First-principles data

## otherwise H-passivated Si(111) surface, reaction I* + H* → HI(g) (recombinative desorption) at two neighbouring top atoms (Si-I and Ge-H), surface supercell of 1.15 nm²
r2SCAN+rVV10 results
remark: not checked against measurements
reaction energy with products at infinite separation: 3.05 eV

## single Bi atom adsorbed at the B step edge (triangular microfacet) of Zn(0001)
r2SCAN+rVV10 results
remark: this method missed its lab check on metal adatoms; the adatom is metastable, as it's lower once it enters or rearranges the surface
energy change on adsorbing a free atom at the step's foot (negative if bound): -2.760 eV